Simulation summary

r²SCAN predicts that copper at an interstitial site in wurtzite GaN [P6$_{3}$mc] (charge +1) has a distance from Cu to N (the 3 nearest N) of 2.00 Å, a stretching force constant between Cu and N (the 3 nearest N) of 6.6 eV/Å², a distance from Cu to Ga (the 3 nearest Ga) of 2.37 Å, a stretching force constant between Cu and Ga (the 3 nearest Ga) of 5.3 eV/Å², a distance from Cu to Ga (the 4th to 6th nearest Ga) of 2.40 Å and a stretching force constant between Cu and Ga (the 4th to 6th nearest Ga) of 4.6 eV/Å².